## the product complex of the gas-phase protolysis SiH2I2 + CH3C(O)OH → SiH2IOC(CH3)(O) + HI, singlet
ωB97X-D3(BJ) results
distance between the Si and I atoms whose bond is broken in the reaction: 4.35 angstrom
Mayer bond order of the Si–I bond broken in the reaction: 0.00
distance between the H and O atoms whose bond is broken in the reaction: 2.48 angstrom
Mayer bond order of the H–O bond broken in the reaction: 0.00
silicon–oxygen distance for the bond that the reaction forms: 1.68 angstrom
silicon-oxygen bond order from Mayer analysis for the bond that the reaction forms: 1.09

## reaction TaI5(g) + Si2Cl6(g) → Ta(SiCl3)I4(g) + SiCl3I(g)
ωB97X-D3(BJ) results
length of the new silicon–iodine bond in the second reaction product: 2.39 angstrom
Mayer bond index for the Si-I bond formed in the second product: 1.24
Hirshfeld charge on Si in the second product: 0.29 e

## the transition state of the gas-phase silylation SiH2I2 + Si2Cl6 → SiH2ISiCl3 + SiCl3I, singlet path
ωB97X-D3(BJ) results
distance between the Si and I atoms of the bond being made: 2.49 angstrom
Mayer's bond order for the nascent silicon-iodine bond: 0.91